Calculated properties

PW91 gives TiMoN2 (space group P-6) an enthalpy of formation of -1.26 eV atom⁻¹. rSCAN predicts that YGaAl2N4 (space group P3m1) has an enthalpy of formation of -1.22 eV atom⁻¹.